First-principles data

Task: estimate the PET-OMat-S (machine-learned potential) result for CaScPb6 (P4/mmm).
Answer: E_f -0.23 eV per atom

Q: What does TPSS give for intermetallic Sc3CoAu2 (P4/mmm)?
A: The computed band gap is 0.00 eV.

Q: What does HSE give for the erbium copper arsenide ErCu2As2 (P-3m1)?
A: The computed band gap is 0.00 eV.

Q: What does TM give for the copper sulfide CuS (P63mc)?
A: The density of states within about 0.2 eV of the Fermi energy is 0.737 states/eV per atom and the mean carrier speed at the Fermi energy is 4.528 10⁵ m/s.

Q: What does MACE-MPA-0 (machine-learned potential) give for the hafnium bismuth antimonide Hf3Bi2Sb (Cmcm)?
A: The lowest q = 0 optical phonon frequency ν_opt (minus sign if imaginary) is 30.63 cm⁻¹.

Q: What does HSE give for KIBr2 (R-3m)?
A: The lattice parameter a is 5.317 Å, the length of lattice vector c is 24.56 Å, the calculated density is 2.700 g/cm³ and the average nearest-neighbor distance is 2.871 Å.

Task: estimate the r²SCAN result for intermetallic TiSn (I4/mmm).
Answer: density of states within about 0.2 eV of the Fermi energy 0.896 states/eV per atom and mean carrier speed at the Fermi energy 3.441 10⁵ m/s

Q: What does WC give for InAl3N3P (Cm)?
A: The average volume per atom is 15.3 Å^3/atom.

Q: What does TASK give for InSbSe3 (P3m1)?
A: The hole effective mass (harmonic mean over directions) is 0.636 mₑ.

Task: estimate the HSE result for BaPtIrGa2 (I-4m2) (remark: doubtful: it includes the strain energy of another functional's geometry).
Answer: E_f -0.74 eV per atom

Q: What does PBEsol+D3 give for Rb3Cl2Br (P-3m1)?
A: The average volume per atom is 36.8 Å^3/atom.

Task: estimate the HSE result for intermetallic TaMo6Cr (C2/m) (C2/m order) (remark: doubtful: it includes the strain energy of another functional's geometry).
Answer: energy relative to the Cmmm ordering -17.42 meV atom⁻¹

Q: What does r2SCAN+D3(BJ)-ATM give for ZrTaNbSb (I4/mmm)?
A: The E_f is -0.29 eV per atom.

Task: estimate the r2SCANh result for CuLiMgSiSTe3 (P1).
Answer: onset energy of strong light absorption (abs. coeff. 10/μm) 2.805 eV, reflectance at 589 nm 22.84 %, refractive index n (λ = 589 nm) 2.831, absorption index k at 589 nm 0.002, refractive index n (λ = 193 nm) 2.328 and absorption index k at 193 nm 1.869

Q: What does BEEF-vdW give for intermetallic TiFe2Ga (P4/mmm)?
A: The magnetization M is 0.20 μB/atom.

Task: estimate the r²SCAN result for C6F6 (P21/c).
Answer: hole effective mass (harmonic mean over directions) 4.804 mₑ

Q: What does WC give for ScIrCoSn (F-43m) (remark: doubtful: it includes the strain energy of another functional's geometry)?
A: The E_f is -0.54 eV per atom.

Task: estimate the GGA-PBEsol result for the rubidium lead chloride RbPbCl3 (R-3c).
Answer: average volume per atom 33.4 Å^3/atom

Q: What does GGA-PBEsol give for GaIr2Mn2Ti2Si (C222) (spins up-up-down) (remark: doubtful)?
A: The magnetization M is 0.09 μB/atom.

Task: estimate the vdW-DF2 result for ordered Hg0.5Zn0.5Te (P3m1).
Answer: average volume per atom 36.6 Å^3/atom

Q: What does HSE give for the yttrium scandium gallium nitride Y2Sc3GaN6 (Pm)?
A: The lattice parameter a is 5.670 Å, the lattice constant b is 3.237 Å, the length of lattice vector c is 7.918 Å, the calculated density is 5.330 g/cm³, the average nearest-neighbor distance is 2.249 Å and the angle between the a and c axes of the conventional cell is 91.02 degrees.

Task: estimate the r2SCAN+D3(BJ) result for XeC2O4F2 (C2/m).
Answer: computed minimum direct energy gap 4.049 eV

Measurements on Nb3Al (A15, Pm-3n) find a density of 7.3 g/cm³.
Task: estimate the r²SCAN result for intermetallic Nb3Al (P4/mmm).
Answer: lattice parameter a 3.394 Å, length of lattice vector c 6.048 Å, calculated density 7.288 g/cm³, average nearest-neighbor distance 2.832 Å, minimum distance from Nb to its nearest neighbors 2.827 Å and longest Nb bond length in the first coordination shell 3.394 Å

Q: What does HSE give for intermetallic NbW5Mo (Fmm2) (+2% biaxial strain in the (010) plane, other dimensions held)?
A: The density of states within about 0.2 eV of the Fermi energy is 0.337 states/eV per atom.